r2SCAN ΔSCF on r2SCAN+rVV10 geometries gives an S atom (in a molecule with no bond to the surface; bonded to H and C) of intact adsorbed HexSH on Ru(0001)-(1×1)-H with H in all fcc hollows (θ = 0.99 nm⁻²) (remark: its lab check passed, but had no case like this) a S 2p3/2 core-level binding energy (CLBE, Fermi-level reference, aligned to one measured peak) of 162.87 eV.

r2SCAN ΔSCF on r2SCAN+rVV10 geometries gives an S atom (bonded to 2 H, and to Hf of the surface; donating an H bond to O) of intact adsorbed H2S on pristine (001) facet of m-HfO2 (θ = 0.95 nm⁻²) (remark: its lab check passed, but had no case like this; the surface is metastable, as it has a lower form; at best metastable, as a reacted form is lower) a S 2p3/2 core ionization energy (relative to the vacuum level of the surface with no adsorbate, calibrated using one experimental peak) of 169.49 eV.